Simulation summary

Crystal  System  Theory  Total IAO charge on the outer water molecules [e]
monocation [Ba(HO2)(H2O)8]⁺ in water solution  capped square antiprismatic, singlet, ligand bound by 1 OH, protonated at coordinated O; ligand, in any protonation state: peroxide  ωB97M-V/SMD//B3LYP-D4 with 12 explicit outer waters  0.21
Pb(C3H2O4)2(H2O)²⁻ (aq)  seesaw, singlet, ligand bound by 3 carboxyl O; ligand, in any protonation state: malonate  ωB97M-V/SMD//B3LYP-D4 with 12 explicit outer waters  -0.68
aqueous [Pd(C2O4)2]²⁻  square planar, singlet, ligand bound by 4 carboxyl O; ligand, in any protonation state: oxalate  ωB97M-V/SMD//B3LYP-D4 with 12 explicit outer waters  -0.47
aqueous [Cr(C4H3O6)(H2O)3] complex  octahedral, quartet, ligand bound by 1 alcohol O and 2 carboxyl O, protonated at alcohol O; ligand, in any protonation state: L-tartrate  ωB97M-V/SMD//B3LYP-D4 with 12 explicit outer waters  0.18
[Co(C10H8N2)(H2O)4]²⁺(aq)  octahedral, quartet, ligand bound by 2 ring N; ligand, in any protonation state: 2,2′-bipyridine  ωB97M-V/SMD//B3LYP-D4 with 12 explicit outer waters  0.40
aqueous [Co(C5H7NO4)(H2O)3] complex  octahedral, quartet, ligand bound by 1 amine N and 2 carboxyl O; ligand, in any protonation state: L-glutamate  ωB97M-V/SMD//B3LYP-D4 with 12 explicit outer waters  -0.09
aqueous [Co(C4H5O6)(H2O)4]²⁺  octahedral, singlet, ligand bound by 1 alcohol OH and 1 carboxyl O, protonated at alcohol O, carboxyl O and coordinated alcohol O; ligand, in any protonation state: L-tartrate  ωB97M-V/SMD//B3LYP-D4 with 12 explicit outer waters  0.81